Crystal & Case & Method & Remark & Result \\
\hline
slab model of the orthorhombic Pca21 Hf$_{0.5}$Zr$_{0.5}$O$_{2}$ (011) surface (free-standing, 8 cation layers) & polar along c, Hf and Zr alternating plane by plane, strained biaxially to -3%, 1 OH⁻ at the positive end and 1 H⁺ at the negative end of the polarization, per 35 Å² cell & r2SCAN+rVV10 & not checked against measurements; the bare film is only metastable; it may have no barrier to the lower form; only metastable & ΔE$_{rxn}$ per pair of charges added to the faces (clean-slab reference, H$_{2}$O consumed, exothermic if negative) -4.411 eV \\
slab model of the orthorhombic Pca21 HfO$_{2}$ (111) surface (free-standing, 5 cation layers) & c as the polar axis, (1 O²⁻ added at +P, 1 O²⁻ removed at −P) per 45 Å² & r2SCAN on r2SCAN+rVV10 geometries & not checked against measurements; includes the effect of the field from its faces' net charge & surface charge-pair formation energy E$_{f}$ with respect to the clean film (per pair, negative when favoured) 0.158 eV \\
a free-standing (100) film of 6 cation layers cut from antipolar orthorhombic (Pbca) ZrO2 & indexed on a 10.1 × 5.3 × 5.1 Å cell, with 2 H2O taken up on each face per 27 Å² cell & r2SCAN+rVV10 & this method missed its lab check; the bare film is only metastable & mean H$_{2}$O uptake energy per molecule, relative to the adsorbate-free film (negative if downhill) -1.844 eV \\